First-principles data

| crystal | system | method | remark | result |
|---|---|---|---|---|
| low-cristobalite SiO₂(101) carrying 4.9 single (Q³) SiOH groups per 100 Å² | reaction O-WF5* + tBuOH → O-WF4(OtBu)* + HF (co-reactant's ligand exchange; following O-H* + WF6 → O-WF5* + HF; the grafted W is bonded to one O of the surface), slab area 1.63 nm² per cell | r2SCAN+rVV10 | charges from the smooth valence density | net Bader charge of the reacting W at the TS 3.31 e; net Bader charge of the reacting F at the TS -0.73 e; net Bader charge of the reacting O at the TS -1.10 e; net Bader charge of the reacting H at the TS 0.72 e |
| bare WC(0001), ending in W | etch step CF4(g) → CF3 (on 3 W) + F (on 1 W) (CF4 breaking its C-F bond), 0.88 nm² cell | r2SCAN+rVV10 | - | Bader charge on the reacting W atom in the transition state 1.08 e; Bader charge on the reacting C atom in the transition state 2.21 e; Bader charge on the reacting F atom in the transition state -0.67 e |